At the r²SCAN level, CaTlO3 in No. 221 shows a ρ of 6.609 g/cm3, a ⟨dNN⟩ of 2.268 Å, a cell length a of 4.189 Å and a mean Ca-site bond distance (CN = 12) of 2.962 Å. At the r²SCAN level, Sn13C in No. 119 shows a ρ of 5.731 g/cm3, a ⟨dNN⟩ of 2.731 Å, a cell length a of 4.486 Å, a c of 44.79 Å and a mean Sn-site bond distance (CN = 4) of 2.786 Å. According to GGA-PBEsol, Ru4Ga in No. 87 has a ρ of 11.66 g/cm3, a ⟨dNN⟩ of 2.631 Å, a cell length a of 5.992 Å, a c of 3.762 Å and a mean Ru-site bond distance (CN = 12) of 2.671 Å. According to r²SCAN+D3(BJ), Hf2SSe3 in No. 42 has a ρ of 8.829 g/cm3, a ⟨dNN⟩ of 2.652 Å, a cell length a of 6.169 Å, a unit-cell parameter b of 8.263 Å, a c of 9.239 Å and a mean Hf-site bond distance (CN = 4) of 2.686 Å. At the GGA-PBEsol level, ReFe4Co4Ni in P4mm shows a ρ of 10.44 g/cm3, a ⟨dNN⟩ of 2.433 Å, a cell length a of 2.688 Å, a c of 15.49 Å and a mean Re-site bond distance (CN = 12) of 2.611 Å. At the rVV10 level, ZnCoTe2 in No. 115 shows a ρ of 6.033 g/cm3, a ⟨dNN⟩ of 2.674 Å, a cell length a of 4.141 Å, a c of 6.091 Å and a mean Te-site bond distance (CN = 4) of 2.674 Å. At the HSE level, Ba3As2O8 in No. 166 shows a ρ of 5.539 g/cm3, a ⟨dNN⟩ of 1.912 Å, a cell length a of 5.810 Å, a c of 21.22 Å and a mean As-site bond distance (CN = 4) of 1.697 Å. In the lab, it shows a density of 5.6 g/cm³ (trigonal) and a = 5.753, c = 21.18 Å (trigonal). At the r²SCAN level, SrCu2Ga2 in No. 129 shows a ρ of 6.254 g/cm3, a ⟨dNN⟩ of 2.647 Å, a cell length a of 4.270 Å, a c of 10.31 Å and a mean distance between the Cu site and its first-shell neighbors of 2.502 Å. At the HSE level, Mg3La2O6 in No. 160 shows a ρ of 4.425 g/cm3, a ⟨dNN⟩ of 2.057 Å, a cell length a of 3.745 Å, a c of 41.41 Å and a mean distance between the La site and its first-shell neighbors of 2.362 Å. At the r²SCAN level, RuRh2In3 in No. 139 (I4/mmm-ordered, unlike-pair fraction 67%) shows a ρ of 10.94 g/cm3, a ⟨dNN⟩ of 2.768 Å, a cell length a of 4.532 Å and a c of 19.25 Å. At the r²SCAN level, CrPdAu6 in No. 12 shows a ρ of 16.41 g/cm3, a ⟨dNN⟩ of 2.865 Å, a cell length a of 9.058 Å, a unit-cell parameter b of 4.103 Å, a c of 8.188 Å and an angle β between the conventional lattice vectors a and c of 117.0 degrees. According to GGA-PBEsol, PdAu3In6 in No. 156 has a ρ of 10.37 g/cm3, a ⟨dNN⟩ of 2.760 Å, a cell length a of 4.360 Å, a c of 13.48 Å and a mean distance between the In site and its first-shell neighbors of 2.979 Å.